Relaxed structures from a DFT study of interstitial H in amorphous In-Ga-Zn oxide (In:Ga:Zn = 3:1:2)

They can include metastable forms and reference structures, such as a clean host or a free molecule. Learned potentials proposed many of the starting structures, and made any amorphous part.

A periodic cell (Ga12HIn36O96Zn24, charge +1), relaxed in r2SCAN:
169
Lattice="13.0138 0 0 0 13.0138 0 0 0 13.0138" pbc="T T T"
O 2.32 0.987 0.03
O 12.092 2.762 0.092
In 8.591 4.346 0.34
O 3.358 3.459 0.362
In 5.371 4.342 0.4
O 4.973 9.493 0.364
O 7.652 0.041 0.469
O 10.815 0.15 0.451
O 1.956 8.149 0.661
Zn 10.457 9.16 0.685
O 4.796 12.677 0.702
In 1.399 10.129 0.966
O 7.003 3.114 1.192
Zn 12.006 11.847 1.287
Ga 9.278 12.658 1.272
O 12.432 5.062 1.421
In 1.107 6.377 1.408
O 9.693 10.832 1.407
Zn 10.797 6.096 1.526
Zn 3.094 0.046 1.573
O 7.421 8.314 1.748
O 4.672 7.134 1.797
Ga 12.355 3.235 1.862
O 12.51 10.017 1.943
Zn 6.274 12.719 1.912
O 9.126 5.229 2.231
O 10.417 7.826 2.25
O 2.603 11.253 2.25
In 5.505 9.001 2.271
In 2.795 3.299 2.365
Zn 8.292 10.054 2.351
O 0.866 2.601 2.553
O 4.896 4.305 2.578
O 2.466 5.335 2.599
O 6.536 10.923 2.682
O 10.956 2.771 2.947
O 12.59 12.819 2.916
O 9.261 0.206 3.05
O 3.171 1.301 3.12
In 8.437 7.21 3.227
In 6.358 3.035 3.309
Ga 4.748 6.062 3.282
O 0.445 7.052 3.258
In 12.131 8.58 3.391
O 6.203 0.882 3.467
Zn 1.136 0.963 3.58
In 11.096 0.891 3.868
In 9.747 4.153 3.992
O 6.44 6.523 4.017
O 8.299 9.233 4.146
O 4.58 9.358 4.081
In 2.87 10.745 4.258
Zn 12.867 11.468 4.348
O 8.066 2.997 4.407
In 1.716 5.998 4.518
O 0.779 9.74 4.453
In 8.041 0.77 4.691
In 4.434 0.843 4.819
O 3.763 6.488 4.798
In 6.39 10.574 4.759
O 9.019 6.03 4.876
O 1.575 12.362 4.899
O 11.477 4.748 5.126
O 5.028 2.863 5.161
O 11.085 8.417 5.16
O 11.126 11.782 5.249
O 13.005 1.472 5.269
O 1.597 4.107 5.292
O 4.562 11.81 5.317
In 9.754 10.152 5.359
O 8.023 11.668 5.535
O 9.894 1.489 5.642
Zn 7.196 5.979 5.698
In 4.464 8.133 5.889
Zn 3.249 3.403 5.957
In 12.776 3.4 6.074
In 10.647 6.494 6.083
Ga 1.054 9.061 6.137
O 1.22 7.221 6.235
O 2.881 9.638 6.214
O 2.954 1.458 6.273
Ga 1.341 0.486 6.404
O 6.796 0.857 6.392
O 6.192 9.319 6.421
In 10.896 0.16 6.909
O 6.579 4.6 6.924
In 6.074 2.616 7.106
Zn 9.648 2.816 7.207
O 9.376 9.365 7.208
O 9.845 4.795 7.436
O 7.688 6.915 7.409
In 3.899 11.213 7.365
Ga 7.655 8.724 7.485
O 12.977 9.578 7.479
In 7.391 12.166 7.534
O 12.811 0.075 7.603
O 3.66 4.269 7.639
O 11.517 2.362 7.719
O 0.164 4.703 7.808
Ga 0.468 6.558 7.762
O 11.693 6.982 7.849
O 4.576 7.357 7.819
O 2.265 12.416 7.78
Zn 5.062 5.536 7.861
O 9.335 12.482 8.066
Zn 11.054 8.987 8.287
O 1.359 2.219 8.446
In 0.391 11.336 8.445
O 5.542 11.978 8.393
In 7.974 5.093 8.507
Zn 3.05 1.183 8.619
O 8.176 2.793 8.558
O 4.959 1.925 8.731
In 2.022 4.169 8.851
In 11.292 4.846 8.976
O 7.235 9.756 8.975
O 3.59 9.897 9.022
O 1.752 6.405 9.142
Zn 3.227 7.692 9.086
Ga 12.687 1.87 9.158
O 11.543 10.786 9.501
O 6.061 5.002 9.599
O 9.988 8.223 9.723
Zn 10.025 12.015 9.833
Zn 5.314 0.213 9.94
Zn 5.054 3.367 10.043
In 5.449 9.561 10.039
O 9.346 5.302 10.136
Ga 8.496 1.89 10.166
O 1.292 11.243 10.23
O 10.07 0.939 10.283
O 12.022 3.314 10.28
O 3.432 0.653 10.599
O 7.099 0.749 10.649
O 12.908 0.711 10.614
O 3.035 3.515 10.606
O 12.122 6.033 10.558
O 0.999 8.77 10.583
In 8.474 9.237 10.646
Ga 2.503 9.859 10.634
H 9.168 4.567 10.755
Zn 0.788 6.971 10.925
O 3.744 8.357 10.915
Zn 6.036 6.232 11.043
O 6.615 8.09 11.148
In 12.474 10.078 11.231
O 8.972 11.146 11.182
O 5.665 11.317 11.231
In 10.483 7.096 11.371
In 1.573 12.773 11.571
Zn 7.451 12.12 11.695
O 8.587 2.9 11.776
In 11.32 1.341 11.857
O 5.338 2.652 11.902
Ga 3.513 2.019 12
Zn 2.764 4.793 12.013
In 12.269 4.538 12.094
O 4.392 5.85 12.168
O 2.818 10.832 12.259
O 1.124 5.664 12.355
O 11.768 8.532 12.396
O 9.081 8.26 12.46
Zn 7.024 1.793 12.597
O 10.351 5.406 12.704
Ga 4.585 11.168 12.738
O 0.182 11.435 12.74
O 7.025 5.629 12.76
In 3.868 7.748 12.931
Zn 7.384 7.563 13.006

A periodic cell (Ga12HIn36O96Zn24, charge +1), relaxed in HSE06:
169
Lattice="13.0138 0 0 0 13.0138 0 0 0 13.0138" pbc="T T T"
O 2.324 0.98 0.01
Zn 7.383 7.558 0.015
O 12.061 2.792 0.067
O 3.361 3.45 0.349
In 5.363 4.333 0.401
In 8.579 4.35 0.354
O 4.954 9.492 0.381
O 7.656 0.028 0.484
O 10.822 0.131 0.478
O 1.958 8.143 0.656
Zn 10.438 9.165 0.702
O 4.798 12.654 0.719
In 1.401 10.115 0.968
O 6.978 3.117 1.198
Zn 12.022 11.835 1.307
Ga 9.278 12.653 1.29
O 12.421 5.082 1.397
In 1.099 6.379 1.391
O 9.675 10.833 1.427
Zn 10.778 6.103 1.521
Zn 3.087 0.026 1.555
Ga 12.342 3.258 1.836
O 4.667 7.152 1.812
O 7.409 8.305 1.777
Zn 6.276 12.704 1.926
O 12.534 10.015 1.969
O 9.122 5.23 2.228
In 2.77 3.302 2.325
O 10.416 7.832 2.266
In 5.497 9.011 2.279
O 2.594 11.234 2.251
Zn 8.28 10.047 2.376
O 0.851 2.608 2.503
O 4.887 4.309 2.573
O 2.432 5.319 2.571
O 6.527 10.912 2.709
O 10.951 2.792 2.923
O 12.566 12.831 2.932
O 9.258 0.231 3.052
O 3.146 1.316 3.078
O 0.452 7.061 3.239
In 8.437 7.216 3.247
In 6.334 3.019 3.292
Ga 4.783 6.066 3.278
In 12.135 8.575 3.402
O 6.185 0.879 3.482
Zn 1.108 0.987 3.565
In 11.087 0.927 3.849
In 9.734 4.147 3.978
O 6.462 6.494 4.022
O 4.57 9.373 4.082
O 8.309 9.23 4.163
O 8.056 2.996 4.348
In 2.861 10.738 4.26
Zn 12.853 11.478 4.362
In 1.728 6.01 4.484
O 0.775 9.744 4.478
In 8.048 0.799 4.686
In 4.366 0.836 4.762
O 3.763 6.507 4.762
In 6.375 10.583 4.78
O 9.033 6.022 4.87
O 1.589 12.363 4.857
O 4.991 2.837 5.131
O 11.457 4.715 5.127
O 13.003 1.491 5.242
O 11.083 8.39 5.159
O 11.099 11.737 5.244
O 1.567 4.141 5.283
O 4.558 11.827 5.32
In 9.746 10.129 5.378
O 7.991 11.687 5.533
O 9.917 1.493 5.626
Zn 7.217 5.945 5.705
Zn 3.202 3.4 5.934
In 4.448 8.136 5.875
In 12.771 3.392 6.067
In 10.664 6.467 6.062
Ga 1.067 9.056 6.146
O 2.922 1.461 6.219
O 1.226 7.216 6.211
O 2.89 9.649 6.222
Ga 1.351 0.449 6.372
O 6.92 0.96 6.436
O 6.189 9.283 6.395
In 10.925 0.151 6.872
O 6.583 4.562 6.93
In 5.965 2.621 7.061
O 9.355 9.343 7.212
Zn 9.687 2.792 7.278
O 9.866 4.787 7.448
O 7.673 6.881 7.419
In 3.935 11.213 7.378
O 12.852 12.956 7.45
Ga 7.634 8.691 7.482
O 0.001 9.536 7.518
In 7.432 12.252 7.511
O 3.669 4.249 7.617
O 11.547 2.257 7.718
Ga 0.488 6.536 7.729
O 0.166 4.686 7.802
O 11.707 6.956 7.827
O 4.53 7.33 7.779
O 2.314 12.418 7.775
Zn 5.074 5.529 7.861
O 9.376 12.49 8.051
Zn 11.054 8.979 8.285
In 0.412 11.312 8.444
O 5.598 11.998 8.359
O 1.353 2.221 8.479
In 7.978 5.055 8.508
O 8.255 2.827 8.646
Zn 3.021 1.155 8.652
O 4.942 1.919 8.717
In 2.038 4.165 8.83
In 11.285 4.955 8.981
O 7.198 9.652 8.999
O 3.624 9.906 9.04
O 1.75 6.399 9.124
Zn 3.231 7.702 9.081
Ga 12.681 1.962 9.213
O 11.577 10.806 9.518
O 6.059 5.001 9.599
O 10.022 8.253 9.754
Zn 10.033 12.013 9.829
Zn 5.34 0.219 9.92
Zn 5.057 3.358 10.039
O 9.337 5.366 10.128
In 5.45 9.531 10.09
Ga 8.523 1.905 10.225
O 1.317 11.265 10.22
O 10.073 0.925 10.35
O 12.003 3.402 10.25
O 3.446 0.649 10.604
O 12.918 0.77 10.636
O 3.035 3.526 10.591
O 12.113 6.085 10.581
O 1.011 8.79 10.605
In 8.464 9.216 10.643
Ga 2.514 9.872 10.637
O 7.107 0.766 10.672
H 9.198 4.644 10.759
Zn 0.804 6.978 10.909
O 3.739 8.349 10.92
Zn 6.041 6.21 11.064
O 8.941 11.128 11.138
O 6.606 8.072 11.193
In 12.484 10.082 11.235
O 5.667 11.298 11.24
In 10.491 7.136 11.404
In 1.57 12.775 11.569
Zn 7.454 12.123 11.696
O 8.6 2.89 11.84
In 11.327 1.31 11.902
O 5.332 2.655 11.901
Ga 3.515 2.019 11.986
Zn 2.765 4.79 12.009
In 12.245 4.566 12.084
O 4.387 5.852 12.195
O 1.118 5.659 12.344
O 2.822 10.832 12.258
O 11.759 8.572 12.412
O 9.07 8.271 12.466
Zn 7.023 1.793 12.616
O 10.331 5.424 12.695
Ga 4.584 11.163 12.739
O 0.196 11.426 12.741
O 7.016 5.617 12.783
In 3.869 7.748 12.941

A periodic cell (Ga12HIn36O96Zn24, charge +1), relaxed in r2SCAN:
169
Lattice="13.0138 0 0 0 13.0138 0 0 0 13.0138" pbc="T T T"
O 12.226 2.713 0.042
O 2.148 0.813 0.143
Zn 7.327 7.402 0.163
O 10.726 0.136 0.327
O 3.397 3.224 0.347
In 8.643 4.278 0.289
In 5.381 4.252 0.386
O 4.872 9.611 0.372
O 7.581 12.912 0.397
O 1.959 8.143 0.647
O 4.658 12.907 0.556
Zn 10.358 9.049 0.755
In 1.297 10.07 0.961
O 7.018 3.054 1.198
Zn 11.944 11.853 1.199
Ga 9.228 12.631 1.205
In 1.073 6.396 1.338
O 9.65 10.799 1.325
O 12.433 5.07 1.391
Zn 10.778 6.101 1.522
Zn 2.892 12.94 1.692
Ga 12.355 3.241 1.809
O 4.714 7.214 1.789
O 7.404 8.389 1.798
Zn 6.171 12.759 1.835
O 9.057 5.285 2.157
In 5.467 9.113 2.247
O 12.517 10.145 2.173
In 2.76 3.294 2.329
O 2.616 11.121 2.258
O 10.381 7.815 2.352
Zn 8.27 10.146 2.403
O 4.892 4.375 2.524
O 2.428 5.335 2.54
O 0.823 2.68 2.65
O 10.844 2.811 2.749
O 6.499 11.014 2.679
O 12.567 12.898 2.771
O 9.204 0.208 2.968
O 3.144 1.303 3.064
O 0.383 7.093 3.181
In 6.322 3.074 3.264
Ga 4.699 6.115 3.251
In 8.395 7.285 3.265
O 6.162 0.909 3.401
In 12.062 8.576 3.526
Zn 1.049 1.029 3.659
In 11.037 0.955 3.713
In 9.721 4.181 3.89
O 6.314 6.695 4.131
O 4.618 9.403 4.099
Zn 12.844 11.426 4.094
O 8.278 9.352 4.209
O 8.042 3.037 4.314
In 2.861 10.712 4.3
In 1.615 6.024 4.443
O 0.783 9.717 4.525
In 8.008 0.861 4.623
In 4.424 0.868 4.746
O 3.655 6.517 4.726
O 8.93 5.982 4.777
In 6.396 10.648 4.788
O 1.552 12.367 4.802
O 4.959 2.944 5.043
O 12.643 1.499 5.132
O 11.392 4.803 5.081
O 11.14 11.765 5.136
O 1.458 4.182 5.321
O 10.929 8.43 5.284
O 4.575 11.843 5.323
In 9.73 10.246 5.464
O 9.811 1.518 5.613
O 7.998 11.81 5.55
Zn 3.155 3.474 5.736
Zn 7.182 5.96 5.688
In 4.562 8.072 5.8
O 2.836 1.554 5.982
In 12.639 3.415 6.029
In 10.4 6.452 6.167
O 1.119 7.191 6.179
Ga 1.126 9.035 6.18
O 2.949 9.605 6.238
O 6.709 1.091 6.322
Ga 1.587 0.305 6.424
O 6.221 9.354 6.447
In 11.162 0.288 6.667
O 6.607 4.686 6.983
In 5.77 2.775 7.08
Zn 9.596 2.732 7.229
O 8.147 6.985 7.205
O 9.851 4.672 7.409
In 4.104 11.133 7.402
O 0.027 12.926 7.38
O 3.776 4.174 7.451
Ga 7.681 8.735 7.474
O 9.355 9.719 7.489
In 7.485 12.571 7.483
O 0.065 9.478 7.574
O 11.547 2.224 7.716
Ga 0.38 6.536 7.711
O 4.609 7.33 7.75
O 0.093 4.676 7.823
O 2.587 12.486 7.783
O 11.598 6.961 7.853
Zn 5.045 5.528 7.963
O 9.512 12.697 7.995
Zn 11.198 8.884 8.271
O 5.781 11.913 8.403
O 1.4 2.211 8.52
In 0.425 11.291 8.496
O 8.147 2.85 8.614
In 8.024 5.113 8.568
In 2.075 4.219 8.654
O 4.91 1.86 8.758
Zn 2.996 1.14 8.921
Zn 3.199 7.796 8.934
O 1.741 6.494 9.011
O 3.64 9.832 9.027
In 11.181 4.909 9.05
O 7.134 9.178 9.147
Ga 12.716 1.975 9.208
Zn 9.752 11.141 9.152
H 9.992 0.481 9.349
O 11.636 10.877 9.469
O 6.052 4.952 9.631
Zn 5.33 0.149 9.914
O 9.395 5.649 10.015
Zn 4.988 3.275 10.131
O 10.391 8.627 10.072
O 1.586 11.404 10.091
O 9.958 1.043 10.163
Ga 8.378 2.008 10.216
In 5.385 9.438 10.202
O 11.897 3.304 10.302
O 3.106 3.768 10.355
O 7.096 0.73 10.606
O 12.813 0.726 10.596
O 12.201 6.038 10.569
O 0.866 8.84 10.615
Ga 2.414 9.861 10.671
O 3.522 0.581 10.792
In 8.396 8.997 10.78
O 8.831 11.003 10.834
Zn 0.886 6.971 10.869
O 3.598 8.317 10.93
Zn 5.989 6.136 11.102
In 12.1 9.818 11.215
O 5.604 11.3 11.222
In 10.462 6.954 11.383
O 6.438 8.001 11.451
Zn 7.471 12.067 11.55
In 1.367 12.709 11.634
In 11.198 1.43 11.804
O 5.401 2.53 11.958
O 8.77 2.627 11.953
Zn 2.784 4.6 11.994
In 12.342 4.53 12.085
O 1.207 5.63 12.317
O 4.359 5.776 12.273
O 2.701 10.831 12.316
Ga 3.772 1.526 12.416
O 9.032 8.074 12.531
O 11.753 8.337 12.632
O 0.008 11.239 12.645
Zn 7.078 1.701 12.675
O 10.404 5.301 12.72
Ga 4.465 11.261 12.693
O 7.035 5.511 12.757
In 3.885 7.739 12.93

A periodic cell (Ga12HIn36O96Zn24, charge +1), relaxed in HSE06:
169
Lattice="13.0138 0 0 0 13.0138 0 0 0 13.0138" pbc="T T T"
O 2.248 0.927 0.034
O 12.027 2.817 0.017
In 8.545 4.357 0.269
O 3.284 3.429 0.365
In 5.302 4.317 0.425
O 4.945 9.474 0.36
O 10.753 0.097 0.507
O 7.606 12.998 0.54
O 1.939 8.166 0.629
Zn 10.299 9.086 0.682
O 4.771 12.638 0.715
In 1.357 10.113 0.953
O 6.918 3.132 1.24
O 12.385 5.094 1.344
In 1.019 6.422 1.284
Zn 11.982 11.815 1.276
Ga 9.226 12.61 1.344
O 9.638 10.786 1.435
Zn 10.742 6.123 1.456
Zn 3.057 0.011 1.56
O 7.39 8.305 1.748
Ga 12.295 3.275 1.785
O 4.712 7.151 1.79
Zn 6.216 12.679 1.962
O 12.563 10.119 2.108
O 9.078 5.237 2.164
O 2.587 11.208 2.244
O 10.358 7.821 2.278
In 5.471 9.027 2.271
In 2.702 3.396 2.381
O 2.45 5.45 2.414
Zn 8.255 10.016 2.417
O 0.782 2.681 2.556
O 4.825 4.277 2.623
O 6.508 10.896 2.73
O 10.901 2.779 2.863
O 12.527 12.883 2.89
O 3.115 1.355 3.022
O 9.251 0.204 3.096
O 0.411 7.106 3.148
Ga 4.811 6.061 3.248
In 8.387 7.164 3.212
In 6.32 2.993 3.315
In 12.081 8.581 3.394
O 6.163 0.84 3.527
Zn 1.091 0.987 3.505
In 11.079 0.959 3.868
In 9.691 4.143 3.883
O 6.489 6.387 3.995
O 4.543 9.376 4.09
O 8.251 9.16 4.179
Zn 12.819 11.435 4.223
O 8.074 2.943 4.345
In 1.803 6.189 4.334
In 2.812 10.729 4.264
O 0.763 9.729 4.513
In 4.275 0.839 4.718
In 8.04 0.759 4.721
O 3.805 6.558 4.725
O 9.011 5.965 4.84
In 6.31 10.598 4.795
O 1.551 12.392 4.765
O 1.8 4.216 4.91
O 11.507 4.789 4.895
O 12.929 1.578 5.214
O 5.058 2.777 5.172
O 11.08 8.337 5.168
O 11.057 11.61 5.174
O 4.521 11.842 5.328
In 9.702 10.034 5.374
In 12.994 3.577 5.612
O 7.955 11.64 5.56
O 9.956 1.401 5.698
Zn 7.21 5.856 5.703
Zn 3.29 3.467 5.878
In 4.416 8.155 5.909
O 2.792 1.57 6.031
In 10.661 6.388 5.983
O 1.203 7.231 6.151
Ga 1.011 9.079 6.194
O 2.848 9.654 6.245
Ga 1.341 0.449 6.311
O 6.152 9.297 6.42
O 7.126 0.99 6.576
In 10.876 12.921 6.859
O 6.609 4.508 6.97
In 5.992 2.567 7.111
Zn 9.591 2.682 7.23
O 9.36 9.197 7.212
O 12.858 12.812 7.249
O 9.919 4.613 7.328
O 7.627 6.838 7.386
In 3.913 11.201 7.402
O 0.23 4.579 7.536
Ga 7.595 8.637 7.452
O 3.629 4.274 7.577
Ga 0.5 6.428 7.624
O 12.944 9.556 7.57
In 7.419 12.18 7.556
O 2.369 12.511 7.683
O 11.708 6.863 7.753
O 4.52 7.279 7.772
Zn 5.095 5.485 7.877
Zn 11.098 8.81 8.148
O 9.368 12.273 8.09
O 11.161 1.695 8.288
O 5.579 11.976 8.383
O 1.324 2.145 8.483
In 0.407 11.351 8.522
In 8.007 5.05 8.566
O 4.891 1.897 8.72
O 8.242 2.845 8.728
Zn 2.983 1.08 8.763
In 2.008 4.112 8.788
In 11.178 5.007 8.967
O 7.229 9.614 8.989
O 3.654 9.816 8.999
H 10.605 1.412 9.095
O 1.699 6.366 9.062
Zn 3.214 7.671 9.062
Ga 12.756 1.954 9.352
O 6.027 4.946 9.614
O 11.736 11.215 9.752
O 9.408 5.722 9.904
Zn 9.998 12.018 9.912
Zn 5.301 0.192 9.956
O 10.467 8.731 9.986
Zn 5.003 3.318 10.073
O 12.113 3.506 10.145
In 5.439 9.5 10.08
O 1.669 11.425 10.052
Ga 8.402 1.95 10.321
O 9.982 0.965 10.379
O 12.108 6.128 10.534
O 2.988 3.512 10.567
O 0.898 8.884 10.562
In 8.508 9.241 10.591
Ga 2.47 9.868 10.631
O 3.459 0.65 10.671
O 7.044 0.743 10.711
O 12.904 0.827 10.792
Zn 0.777 7.034 10.834
O 3.636 8.324 10.922
Zn 6.002 6.172 11.057
O 6.565 8.044 11.143
In 12.168 9.869 11.225
O 8.896 11.137 11.203
O 5.622 11.267 11.238
In 10.385 7.044 11.306
In 1.483 12.678 11.634
Zn 7.385 12.107 11.744
O 5.287 2.639 11.95
In 11.233 1.288 11.972
Ga 3.465 1.98 12.047
O 8.577 2.726 12.002
In 12.231 4.6 12.027
Zn 2.724 4.764 11.997
O 4.345 5.83 12.202
O 1.098 5.691 12.267
O 2.768 10.797 12.296
O 9.002 8.232 12.373
O 11.719 8.387 12.572
Zn 6.946 1.752 12.731
O 10.305 5.394 12.661
Ga 4.533 11.144 12.737
O 0.097 11.299 12.682
O 6.96 5.61 12.778
In 3.841 7.729 12.94
Zn 7.303 7.569 12.993
